Simulation summary

compound; space group; case; functional; result
ScGaAl₂N₄; P4̄2m; -; PBEsol; "lowest q = 0 optical phonon frequency ν_opt (minus sign if imaginary) 206.7 cm-1; mean clamped-ion dielectric constant 5.706"
Nb2AlC MAX phase; P63/mmc; -; PBE; lowest q = 0 optical phonon frequency ν_opt (minus sign if imaginary) 82.58 cm-1
MoAsBr; R3m; -; PBE+D3(BJ); lowest q = 0 optical phonon frequency ν_opt (minus sign if imaginary) 144.5 cm-1
CuSe; P4/nmm; -; PBE+D3(BJ); lowest q = 0 optical phonon frequency ν_opt (minus sign if imaginary) 112.0 cm-1
ordered Ge₀.₂Si₀.₈C; Cm; -; GFN1-xTB (tight binding); lowest q = 0 optical phonon frequency ν_opt (minus sign if imaginary) 184.4 cm-1
TiCoZn2; P4/mmm; -; SevenNet-0 (machine-learned potential); lowest q = 0 optical phonon frequency ν_opt (minus sign if imaginary) 162.7 cm-1
MgCu2; Fd-3m; -; r2SCAN; lowest q = 0 optical phonon frequency ν_opt (minus sign if imaginary) 111.6 cm-1
K3Mo2O7I; P63/mmc; -; PBEsol; "lowest q = 0 optical phonon frequency ν_opt (minus sign if imaginary) 14.65 cm-1; mean clamped-ion dielectric constant 3.147; n_avg (long-wavelength limit, mean over directions) 1.774; birefringence (n_e − n_o) 0.015"
C3Si; P3m1; +2.4% shear strain between [0001] and [1-100]; PBEsol; "lowest q = 0 optical phonon frequency ν_opt (minus sign if imaginary) 317.1 cm-1; mean clamped-ion dielectric constant 7.339; n_avg (long-wavelength limit, mean over directions) 2.709"
CrB-type nickel monoboride; -; uniaxially strained by -0.75% along [001]; PET-MAD-S 1.6 (machine-learned potential); lowest q = 0 optical phonon frequency ν_opt (minus sign if imaginary) 189.7 cm-1
In5GaNAs5; Cm; -; MACE-MPA-0 (machine-learned potential); lowest q = 0 optical phonon frequency ν_opt (minus sign if imaginary) 45.25 cm-1
indium monosulfide; -; isolated sheet; PBE; lowest q = 0 optical phonon frequency ν_opt (minus sign if imaginary) 43.67 cm-1
epsilon-indium monoselenide; P6̄m2; -; PBE+D3(BJ); lowest q = 0 optical phonon frequency ν_opt (minus sign if imaginary) 20.07 cm-1
SnSe; -; sheet, on the lattice of GeSe; PET-OMat-S (machine-learned potential); lowest q = 0 optical phonon frequency ν_opt (minus sign if imaginary) 25.52 cm-1
InAlPAs; R3m; -; LDA; lowest q = 0 optical phonon frequency ν_opt (minus sign if imaginary) 68.42 cm-1
ordered AlSe₀.₇₅S₀.₂₅; P3m1; in the Ga₄Se₃S lattice; PBE+D3(BJ); lowest q = 0 optical phonon frequency ν_opt (minus sign if imaginary) 27.15 cm-1